An N atom (bonded to H and 2 C) of gaseous imidazole (isolated molecule) was studied in CCSD(T) with a fixed core hole on r2SCAN+rVV10 geometries, where its N 1s binding energy shift relative to N bonded to 3 H in gas-phase NH3 equals 1.20 eV. The Li interstitial (Li_i) in ZnInGaO4 (R3m, #160) (ordered host, 1×10²⁰ defects per cm³ in charge state +1, excluding free-carrier scattering) was studied in HSE06 (partly with r2SCAN force constants) + T-matrix and Boltzmann transport (remark: the same calculation in r2SCAN missed its lab check on dopants that give free carriers; the defect's scattering is probably a little low; the real, disordered material conducts heat much less well), where its mean defect scattering rate of 0.5 THz phonons equals 0.013 ns⁻¹, its mean defect scattering rate of 1 THz phonons equals 0.21 ns⁻¹ and its mean defect scattering rate of 1.5 THz phonons equals 1.4 ns⁻¹. Within LAK on r2SCAN geometries, an O atom (bonded to 2 In and 2 Zn; 3.98 Å from the defect) at interstitial H (charge -1; as H on metal; nearest metals Zn at 1.8 Å, Ga at 1.8 Å, Zn at 2.2 Å, Zn at 2.5 Å and Zn at 2.7 Å) in amorphous In-Ga-Zn oxide (In:Ga:Zn = 1:1:4) (remark: such values missed their lab check; a learned potential made the glass; usually not the lowest form at this charge) is found to have a C_Q(¹⁷O) of 2.26 MHz. Within DFT (r2SCAN), the Sn-Li pair (SnGa–LiGa) in β-Ga2O3 (C2/m, #12) (ground-state configuration in each charge state) (remark: the supercell may bias an open shell's anisotropy; not checked against measurements) is found to have a dE_f/dε_∥ ((001) biaxial strain, tension positive, charge state +1, E_F = E_VBM) of -177 meV/% and a formation energy strain slope, uniaxial tension ∥ [100], q = +1, E_F − E_VBM = 0 of -77 meV/%. The etch step (*O)3SiF + HF(g) + H2O(g) → (*O)2SiF2 + *OH + H2O(g) (HF breaking the Si-O back bond, with H2O as the proton's relay; biaxially strained by -4%) on hydroxylated α-cristobalite SiO2(101) (4.9 OH/nm², single silanols) (A_cell = 1.50 nm²) was studied in HSE06-D3(BJ)//r2SCAN+rVV10 with a CCSD(T) cluster correction (remark: r2SCAN+rVV10 missed its lab check on barriers; a better way to the gas may need less), where its overall activation barrier including desorption (largest uphill energy difference from any state to a later one) equals 1.58 eV. Within LAK + Landauer transport, Ti-decorated Σ5 (210)[001] symmetric tilt GB in face-centred cubic Al (replacing Al, 1.12 solute atoms per nm²) (remark: the same calculation in r2SCAN missed its lab check on pure metals' clean boundaries; may not be converged) is found to have a ΔRA relative to the clean boundary of 0.094 fΩ m², a RA of 0.543 fΩ m², a R̄ of 42.9 % and a G/A (Landauer) of 0.7899 ×10¹⁵ S/m². Measurements on Pt (fcc (A1), Fm-3m) find a work function of 5.3 eV (thermionic). The (132) surface plane of Pt (Fm-3m, #225) (miscut from (111), without reconstruction) was studied in r2SCAN+rVV10 on rescaled PBEsol geometries (remark: not checked against measurements), where its E_vac − E_F equals 5.49 eV. Within r2SCAN+rVV10//rev-vdW-DF2, chd* → cyclo[CH2CHCHCHCHCH]* + H* on the (0001) facet of Ru precovered with 2.0 CH2CHCHCH2 per square nanometre (1.02 nm² cell, chd: 1,3-cyclohexadiene) (remark: the same calculation in rev-vdW-DF2 missed its lab check on clean surfaces' barriers; the barrier may be too high, as the path starts above the reactants' lowest state; any barrier to entering the layer is left out) is found to have an apparent activation barrier, referenced to the gas-phase reactant of -1.91 eV.